Calculations on LaZnGa2Al4 (space group P4/mmm) with MACE-MPA-0 (machine-learned potential) yield a minimum optical phonon frequency ω_min at the Γ point (imaginary modes negative) of 35.15 cm⁻¹. Calculations on In6PAs5 (space group R3) with GFN1-xTB (tight binding) yield a minimum optical phonon frequency ω_min at the Γ point (imaginary modes negative) of 20.33 cm⁻¹. With OFR2, we obtain for Ca2Ir4InGe3 (space group P-4m2) (remark: doubtful: it includes the strain energy of another functional's geometry) a ΔEf of -0.58 eV per atom. Calculations on Co7Ir5 (space group P3m1, no. 156) with DFT (r2SCAN) (remark: not the ground state) yield a magnetic moment of 1.29 μ_B/atom. With PBE+U, we obtain for FeNiIn2F7 (space group Imm2, no. 44) a largest single-site spin moment (m_max) of 4.390 Bohr magnetons. Calculations on BaPdF5 (space group Immm) with DFT (PBEsol) yield an average volume per atom of 18.4 Å^3/atom. With HSE06+D3(BJ), we obtain for C7H10NO5P (space group P-1, no. 2) (at 2 GPa) a conduction-band effective mass of 2.17 m0. Calculations on BaInSn4 (space group Immm) with SCAN+rVV10 yield an average volume per atom of 30.0 Å^3/atom. Calculations on GaZn7Ba2 (space group P-4m2, no. 115) with DFT (r2SCAN) yield an average volume per atom of 22.0 Å^3/atom. Calculations on Pb2RuLiO6 (space group I4/m, no. 87) with DFT (r2SCAN) yield a unit-cell parameter a of 5.435 Å, a length of lattice vector c of 8.135 Å, a density of 8.546 g/cc and a ⟨dNN⟩ of 2.031 Å. With hybrid DFT (HSE06), we obtain for In2Rh (space group I4/mcm, no. 140) a ΔEf of -0.51 eV per atom. With DFT (PBEsol), we obtain for Co2Pd2Cu3 (space group Imm2) (-1% uniaxial strain along [100]) a magnetic moment of 0.57 μ_B/atom. Calculations on Cu5Ru3Ta8 (space group P4mm, no. 99) with DFT (PBEsol) (remark: without LO-TO splitting) yield a highest phonon wavenumber at q = 0 (without LO–TO splitting) of 227 cm⁻¹. With SevenNet-0 (machine-learned potential), we obtain for InCo2Nb2 (space group P4/mbm, no. 127) a minimum optical phonon frequency ω_min at the Γ point (imaginary modes negative) of 46.35 cm⁻¹. With hybrid DFT (HSE06), we obtain for V3HfC3Si (space group R3m, no. 160) (constrained to the HfTa3C3Si lattice) a calculated energy band gap of 0.00 eV. Calculations on As2S2Se (space group R3m) (+0.5% biaxial strain in the (0001) plane) with r2SCAN+D3(BJ) yield a conduction-band effective mass of 0.21 m0. Calculations on In4AgCo2Ti4 (space group P2/m, no. 10) with DFT (r2SCAN) yield a smallest first-neighbour distance of titanium of 2.402 Å and a longest Ti bond length in the first coordination shell of 2.543 Å. Calculations on SnVO4 (space group I4_1md, no. 109) (up-up-down-down spin configuration) with hybrid DFT (HSE06) yield a magnetic moment of 0.00 μ_B/atom. With OFR2, we obtain for VHf2S6 (space group R-3, no. 148) (at 2 GPa) a reflectivity at 589 nm of 35.80 %, a refractive index n (λ = 589 nm) of 3.217, a refractive index n (λ = 193 nm) of 2.155 and an extinction coefficient k at 193 nm of 1.514. With DFT (PBEsol), we obtain for AuMo2 (space group I4/mmm, no. 139) (at 15 GPa) a density of electronic states g(E) within roughly 0.2 eV on either side of the Fermi level of 0.706 states/eV per atom and a mean Fermi velocity ⟨vF⟩ of 5.758 10⁵ m/s. With DFT (r2SCAN), we obtain for D019 Co3W (space group P6_3/mmc, no. 194) a density of electronic states g(E) within roughly 0.2 eV on either side of the Fermi level of 0.588 states/eV per atom, a spin polarisation near the Fermi level of 18.57 % and a largest single-site spin moment (m_max) of 0.737 Bohr magnetons. With DFT (LDA), we obtain for GeTeF6 (space group R-3, no. 148) (at 15 GPa) a directional harmonic mean hole mass ⟨1/mh*⟩⁻¹ of 0.778 m0. Calculations on Ga2Ca3O6 (space group I4/mmm, no. 139) with GW (G0W0@PBE) yield a median optical transition energy of 10.26 eV. With DFT (r2SCAN), we obtain for WV3Ge8 (space group Immm, no. 71) a ΔEf of -0.05 eV per atom. Calculations on Sn2HgCa4 (space group R-3m, no. 166) with DFT (LDA) yield a calculated energy band gap of 0.00 eV. Calculations on BaTiP2 (space group Cmcm) with SCAN+rVV10 yield a ΔEf of -1.18 eV per atom. Calculations on Be4Hg2S3Se3 (space group P3m1, no. 156) with DFT (PBEsol) yield an average volume per atom of 19.0 Å^3/atom. With PET-OMat-S (machine-learned potential), we obtain for RuAl5Cu2 (space group P-6m2) a ΔEf of 0.09 eV per atom. With TASK, we obtain for Cd4Hg2S3Se3 (space group P3m1, no. 156) (constrained to the Hg2Zn4S3Se3 lattice) a conduction-band effective mass of 0.14 m0. Calculations on CuRu9Fe2 (space group P4/mmm, no. 123) (+1.5% (001) biaxial strain, out-of-plane dimension fixed) with DFT (PBEsol) yield a magnetic moment of 0.10 μ_B/atom. With DFT (PBEsol), we obtain for Al4GeSb2Se (space group I-42m, no. 121) a ΔEf of -0.19 eV per atom. Calculations on AgAuBr5 (space group C2/m, no. 12) with rev-vdW-DF2 yield a density of electronic states g(E) within roughly 0.2 eV on either side of the Fermi level of 0.417 states/eV per atom.